Calculated properties

Formula & Case & Theory & Remark & Quadrupole coupling C_Q of ¹¹⁵In [MHz] \\
\hline
underdense amorphous InGaZnO4 of density 4.75 g/cm³ & In atom (bonded to 5 O at 2.04 to 2.23 Å) (the higher in coupling of 2 such), defect-free, quenched sample 8 & r²SCAN with semicore states & such values missed their lab check, which had only other elements; a learned potential made the glass & 213 \\